Simulation summary

CaFe2Ti2(PO4)6 in R3 / r2SCAN+U / energy of formation -2.52 eV per atom
barium ytterbium osmium oxide Ba2YbOsO6 in Fm-3m / r²SCAN / energy of formation -2.68 eV per atom
C2H8ClNS in P2_1/c / r2SCAN+rVV10 / energy of formation -0.35 eV per atom
zirconium platinum selenide Zr6PtSe2 in P-62m / r²SCAN / energy of formation -0.93 eV per atom
niobium ruthenium silicide NbRu5Si4 in P4/mmm / r²SCAN / energy of formation -0.61 eV per atom
rubidium indium oxide RbInO in C2/m / r2SCAN+rVV10 / energy of formation -1.27 eV per atom
ternary skutterudite Rh2Ge3Se3 / r²SCAN / energy of formation -0.55 eV per atom
Na2AlBr5 in Cmcm / r2SCAN+rVV10 / energy of formation -1.43 eV per atom
Mg2AsPO7 in Cm / r²SCAN / energy of formation -2.40 eV per atom
thallium lead neptunium bromide TlPb2NpBr8 in P2/m / r2SCAN+rVV10 / energy of formation -1.27 eV per atom
lithium barium copper nitride Li7Ba2CuN4 in Imm2 / r²SCAN / energy of formation -0.47 eV per atom
Pr2Al3Ge4 in Cmce / r²SCAN / energy of formation -0.49 eV per atom
RhZn5 in Immm / r²SCAN / energy of formation -0.26 eV per atom
strontium gadolinium copper selenide SrGdCuSe3 in Pnma / r2SCAN+rVV10 / energy of formation -1.79 eV per atom
scandium magnesium antimonide ScMgSb in P4/nmm / r²SCAN / energy of formation -0.66 eV per atom
LaMn2PN in Cmcm / r²SCAN / energy of formation -1.10 eV per atom